Computed values

We ran r2SCAN+rVV10 on an I atom (bonded to Ga of the surface) of reacted SiH2I2 (split into H2ISi (on Ga and N) and I (on Ga)) on clean (10-10) surface of GaN (surface coverage 1.01 nm⁻²) (remark: other products may be lower) and found that its r(I_ads–Ga_surf) is 2.58 Å and its Δz above the uppermost heavy atom of the adsorbate-free surface is 2.5 Å.
When the Si_Hf-F_O complex in hafnium(IV) oxide [Pca2₁] (charge 0, spin 1/2, on the O site with 3 Hf at a mean 2.10 Å, about C1 symmetry, nucleus: O with 1 Si at 1.69 Å and 2 Hf at 2.17 to 2.34 Å, 1.69 Å from the atom with the most spin) is calculated with DFT-HSE06 (remark: this charge is never the stable one; the electron may be partly the host's own), the site-projected net spin of p character (PAW sphere) is 0.049 electrons.
We ran RPBE//r2SCAN+rVV10 on the reaction O-AlBr2* + NH3 → O-AlBr(NH2)* + HBr (co-reactant's ligand exchange; following O-H* + AlBr3 → O-AlBr2* + HBr; the grafted Al is bonded to one O and one OH of the surface) on α-cristobalite SiO₂(101) surface with 4.9 single silanol groups/nm² (calculated in a cell of 1.63 square nanometers) (remark: not checked against measurements; other bonds change too) and found that its ΔE from infinitely separated reactants to infinitely separated products is -0.68 eV.
We ran HSE06 on r2SCAN geometries on a Zn atom (bonded to 4 O; 3.75 Å from the defect) at an O vacancy holding two H (charge 0; as two H on metals; the missing O was bonded to 4 In; nearest metals In at 2.1 Å, In at 2.3 Å, In at 2.4 Å, In at 2.8 Å and Zn at 3.7 Å) in amorphous In-Zn mixed oxide with a molar In-to-Zn ratio of 2:1 (remark: such values missed their lab check; a learned potential made the glass) and found that its C_Q(⁶⁷Zn) is 19.5 MHz.
When ferroelectric orthorhombic (Pca2_1) Hf₀.₅Zr₀.₅O₂(111) sandwiched between short-circuited Pt(111) electrodes (6 cation planes thick, ordered alloy, fcc Pt strained to fit the film, abrupt single-domain model, polarization counted from cubic fluorite, with La in place of all the outermost cations and 1/2 O removed for each outermost cation at its top interface, polarized toward the top interface) is calculated with PBEsol on r2SCAN+rVV10 geometries (remark: not checked against measurements; an electrode reconstructed), the electric field in the film perpendicular to the interfaces (positive in the polarisation direction) is 3.5 MV/cm.
We ran r2SCAN ΔSCF on HSE06 geometries on an O atom (bonded to 1 H at 1.00 Å, 1 C at 1.49 Å and 1 Si at 1.90 Å; bonded to the added H; 0.6 Å into the amorphous SiO2 from the interface) at an O vacancy with added H (charge +1; 0.7 Å into the amorphous SiO2 from the interface) in a stack of SiO₂/4H-SiC(11-20) (remark: atoms' shifts narrowly missed their lab check; one small model of the interface; the passivant doesn't stay bonded at the defect) and found that its O 1s BE shift (reference: mean peak position inside the amorphous SiO₂, defect absent) is 2.15 eV.
We ran DFT-HSE06 on the C_N-C_N complex in h-boron nitride (at the measured lattice, charge -1, spin 1/2, about C2v symmetry, nucleus: B with 2 N at 1.45 to 1.46 Å and 1 C at 1.50 Å, 1.5 Å from the atom with the most spin, mean of 2 alike) (remark: in a test radical the isotropic part was over 25% off the all-electron value) and found that its smallest-magnitude ¹¹B A-tensor principal component is -2.38 MHz, its intermediate-magnitude principal value of the ¹¹B hyperfine tensor is -9.92 MHz, its ¹¹B principal hyperfine component A_zz (largest in magnitude) is -12.9 MHz and its core spin-polarisation contribution to the ¹¹B Fermi contact term is -4.02 MHz.
We ran BEEF-vdW on rescaled rev-vdW-DF2 geometries on Rh in place of one Mo atom 2.4 Å below the Si-terminated Mo3Si(110) surface (remark: the same calculation in rev-vdW-DF2 missed its lab check on pure metals) and found that its E_sub (Rh replacing Mo, solid Rh and Mo as references) is 0.31 eV and its energy of the impurity at this site relative to the same kind of site 4.1 Å deep (negative means more stable here) is -0.27 eV.